MoFeB (Fmmm) by PBEsol -> electronic density of states near the Fermi level (within about 0.4 eV) 0.704 states/eV per atom, largest local spin magnetic moment μ_spin 1.898 Bohr magnetons